Simulation summary

Ba3Ta2S7 (Cmmm) | HSE06 | calculated band gap with SOC: 0.00 eV
CaTa2F11 (Ibam) | r2SCAN | calculated band gap with SOC: 0.00 eV
Hf2VNi9 (P4/mmm) | r2SCAN | calculated band gap with SOC: 0.00 eV
Rh3Te2 (P21/m) | HSE06 | calculated band gap with SOC: 0.00 eV